DFT results

According to PET-OMat-S (machine-learned potential), Au6SnSb [Fm-3m] has an E_f of 0.00 eV/atom.
At the SevenNet-0 (machine-learned potential) level, Cs3OI [Pm-3m] shows a shear modulus (VRH average) of 7.15 GPa, a Young's modulus (Voigt–Reuss–Hill average) of 18.32 GPa, a second-order elastic constant C11 of 24.37 GPa, a second-order elastic constant C12 of 8.75 GPa, a second-order elastic constant C44 of 6.74 GPa and a ν (Hill average) of 0.281.
According to HSE06, AlB2N3 [I-4m2] has a calculated smallest direct gap of 5.059 eV.
At the PBEsol level, WRuN [C2/m] shows an E_f of -0.01 eV/atom.
At the DD-r²SCANH level, Li3PSe4 (lithium tetraselenophosphate) [P-43m] shows a calculated energy gap of 4.38 eV.
According to r2SCAN, Pd5Cd [Cmmm] has a theoretical density of 11.49 g/cm^3, a mean nearest-neighbor separation of 2.769 Å, a lattice parameter along the a axis of 3.895 Å, a unit-cell edge length b of 11.98 Å, a unit-cell edge length c of 3.992 Å and a ⟨d_NN⟩ (Cd site, 12-fold coordination) of 2.810 Å.
At the r²SCAN+rVV10+SOC level, Li2TlAsBr6 [R-3] shows a mean atomic volume of 29.8 Å³ per atom.
At the PBEsol level, MnCo3Ga4 [P4/mmm] (+2% [001] uniaxial strain) shows a lowest zone-center optical phonon frequency (negative if imaginary) of 89.84 cm^-1.
At the mBEEF level, Mg2CdO3 [P-3m1] (+0.8% (10-10) biaxial strain) shows an energy difference ΔE with respect to the unstrained lattice of 1.201 meV/atom and an average in-plane normal stress (+ tensile, − compressive) of 2.540 GPa.
According to PET-OMat-S+D3(BJ) (machine-learned potential), Sr2H4SeS3 [Cm] (-3% [001] uniaxial strain) has a mean atomic volume of 21.6 Å³ per atom.
According to SevenNet-0+D3(BJ) (machine-learned potential), LiAu2BiCl6 [R-3] has a mean atomic volume of 23.6 Å³ per atom.
According to HSE06, antifluorite Mg2Ge [Fm-3m] has a calculated energy gap of 0.53 eV. When it is measured, the band gap is 0.57 eV (CaF2 type, indirect, optical).
According to PBEsol+SOC, IrCoZnGa [F-43m] has a calculated energy gap of 0.00 eV.
At the SevenNet-l3i5 (machine-learned potential) level, InFeVBr6 [P312] (remark: not the ground state; without LO-TO splitting) shows a top zone-centre optical mode of 225 cm^-1.
At the r2SCAN level, CoPt2Ni [P2/m] (+1.2% (001) biaxial strain) shows an average DOS within approximately ±0.2 eV of the Fermi level of 0.553 states/eV per atom, a mean Fermi velocity ⟨v_F⟩ of 4.829 10⁵ m/s, a spin polarization P close to the Fermi level of -38.59 %, a maximum site-projected spin moment of 2.121 Bohr magnetons, an energy difference ΔE with respect to the unstrained lattice of 5.068 meV/atom and an average in-plane normal stress (+ tensile, − compressive) of 4.997 GPa.
According to r2SCAN, B2Al4Sb5As [P3m1] has a theoretical density of 4.569 g/cm^3, a mean nearest-neighbor separation of 2.426 Å, a lattice parameter along the a axis of 4.088 Å, a unit-cell edge length c of 20.42 Å and a mean first-shell distance at the Sb site of 2.543 Å.
At the vdW-DF3-opt1 level, Sr3Sc2O6 [I4/mmm] shows a calculated energy gap of 2.60 eV.
According to HSE06, Cd2PtAg [P4/mmm] (remark: doubtful) has a mean Fermi velocity ⟨v_F⟩ of 11.93 10⁵ m/s.
At the PBEsol level, Ni5Al3 [Cmmm] (+1% (010) biaxial strain) shows a lowest zone-center optical phonon frequency (negative if imaginary) of 121.2 cm^-1.
According to r²SCAN+D3(BJ)-ATM, Y2AlN3 [Immm] (+2.4% (010) biaxial strain) has an energy difference ΔE with respect to the unstrained lattice of 16.42 meV/atom and an average in-plane normal stress (+ tensile, − compressive) of 8.125 GPa.
According to PET-OMAD-S (machine-learned potential), GeSi7 [Cm] (remark: without LO-TO splitting) has a top zone-centre optical mode of 497 cm^-1.
At the optB88-vdW level, Pb2CdSnTe4 [P4mm] (-0.8% (110) biaxial strain) shows an average DOS within approximately ±0.2 eV of the Fermi level of 0.126 states/eV per atom, an energy difference ΔE with respect to the unstrained lattice of 1.441 meV/atom and an average in-plane normal stress (+ tensile, − compressive) of -0.859 GPa.
According to r2SCAN, T′-lanthanum copper oxide [I4/mmm] (-1% (001) biaxial strain) has a strain perpendicular to the (001) plane of 0.669 %.
According to r2SCAN, Zn5S2SeTe2 [C2/m] has an average DOS within approximately ±0.2 eV of the Fermi level of 0.112 states/eV per atom.
At the r2SCAN level, NaBa2SbO [P4/mmm] shows a lattice parameter along the a axis of 5.397 Å, a unit-cell edge length c of 4.924 Å, a theoretical density of 5.040 g/cm^3 and a mean nearest-neighbor separation of 2.795 Å.
At the PBEsol level, Cu2SiS2Te [Imm2] shows a K_0 of 80 GPa.
At the LDA level, Mg4Sn3GeN8 [P1] (remark: doubtful: it includes the strain energy of another functional's geometry) shows an E_f of -0.84 eV/atom.
At the r²SCAN-L level, Y2AsTe [R-3m] shows a mean atomic volume of 26.8 Å³ per atom.
At the HSEsol level, CdHgS2 [Pmc21] shows a calculated energy gap of 1.22 eV.
At the DD-r²SCANH level, AlO [Immm] shows a calculated smallest direct gap of 3.834 eV.
According to r2SCAN, MoAs2 (molybdenum diarsenide) [C2/m] (+0.8% (001) biaxial strain) has a calculated energy gap of 0.00 eV. When unstrained MoAs2 (C2/m) is measured, the band gap is 0 eV (a metal, no gap).
At the PET-MAD-S 1.6+D3(BJ) (machine-learned potential) level, NaAgS [Cmme] (remark: doubtful: it relaxed to a cell whose proportions differ from the given one's by over 8%) shows a K_0 of 32 GPa.